First-principles data

Task: estimate the HSEsol result for ZnHgTe2 (P-4m2) (remark: doubtful: it includes the strain energy of another functional's geometry).
Answer: alloy formation enthalpy from the F-43m parent compounds ZnTe and HgTe 13.08 meV per atom

Task: estimate the LDA result for ZnHg3Te4 (P-43m, cubic) (remark: doubtful: it includes the strain energy of another functional's geometry).
Answer: alloy formation enthalpy from the F-43m parent compounds ZnTe and HgTe 8.916 meV per atom